Calculated properties

LDA predicts that GaGeTe3 [P-31m] has a DOS near EF (about ±0.2 eV) of 0.130 states/eV per atom.
GGA-PBEsol gives NiAs-type chromium(II) sulfide [P63/mmc, #194] (using the TiS cell parameters) a DOS near EF (about ±0.2 eV) of 0.935 states/eV per atom, an avg. Fermi velocity vF of 2.703 10⁵ m/s, a spin polarization near EF of 8.10 %, a C11 of 47.11 GPa, a C12 of -66.31 GPa and a C13 of 37.20 GPa.
PET-OMAD-S (machine-learned potential) gives Ba2InTe4 [P21/m, #11] a bulk modulus B0 of 25 GPa.
MACE-MPA-0 (machine-learned potential) gives Hf2RuPdP2 [Cm, #8] a volume of 17.8 A^3/atom.
GGA-PBEsol gives K2AgCoCl6 [P-3m1, #164] a C13 of 3.64 GPa, a C33 of 35.10 GPa, a C44 of 2.08 GPa and a Poisson's ratio νH in the Hill approximation of 0.317.
GGA-PBEsol predicts that LaIrPd [Imma, #74] (biaxially strained by +1.5% in the (001) plane) has a volume of 19.0 A^3/atom.
r²SCAN gives Na2Au2SeS5 [C2] a volume of 24.2 A^3/atom.
r2SCAN+D3(BJ) predicts that SbOBr2I [C2/m, #12] (remark: doubtful: it includes the strain energy of another functional's geometry) has an E_form of -0.74 eV per atom.